{"formula": "Ba2PdPt", "sg": "P2_1/m", "xc": "PET-OMat-S (machine-learned potential)", "bulk modulus [GPa]": 35}
{"formula": "ScZr2In3", "sg": "Cmmm", "case": "(100) surface, 4.4 Å film", "xc": "HSE12+SOC", "calculated band-gap energy [eV]": 0.00}
{"formula": "Au2Cu2Sn", "sg": "P4/mbm", "case": "neutral Sn vacancy, 30-atom cell", "xc": "HSEsol", "density of states N(E) averaged over approximately E_F ± 0.4 eV [states/eV per atom]": 0.238}
{"formula": "HfS2SnTe2", "sg": "P2/m", "xc": "rev-vdW-DF2", "cell volume per atom [A^3/atom]": 27.4}